Computed values

monoclinic Y5Fe (C2/m) was studied in r²SCAN, where its elastic stiffness constant C44 equals 30.7 GPa, its elastic stiffness constant C55 equals 24.9 GPa, its elastic stiffness constant C66 equals 24.9 GPa, its elastic stiffness constant C15 equals -3.0 GPa, its elastic stiffness constant C25 equals -4.7 GPa and its elastic stiffness constant C35 equals 9.4 GPa.
trigonal BaSrNiF6 (P-31c) was studied in r²SCAN+U, where its rigidity modulus equals 18.5 GPa, its E equals 50.1 GPa, its negative ratio of transverse to axial strain equals 0.35, its D_calc equals 4.14 g/cm3, its bulk modulus −V(∂P/∂V) equals 51.7 GPa and its elastic anisotropy index Aᵁ equals 2.0.
Within r²SCAN+rVV10, monoclinic C2H8NO6P (P2_1/c) is found to have an energy above the ground-state hull of 79 meV atom⁻¹, an energy of cohesion of 4.39 eV/atom and a D_calc of 1.77 g/cm3.
Y3Pt4Ga7 (C2/m) was studied in r²SCAN, where its DOS at EF with SOC equals 0.44 per eV per atom.